Computed values

SevenNet-0 (machine-learned potential) gives Mg2Zn3SSe4 (space group R3m) a formation energy from the elements of -0.93 eV/atom.
r2SCAN+SOC predicts that Ga4PN2Sb (space group Pm) has a formation energy from the elements of -0.20 eV/atom.